Computed values

formula & theory & εd (surface-layer Co, EF = 0) [eV] \\
\hline
fcc Co(100) & RPBE & -1.45 \\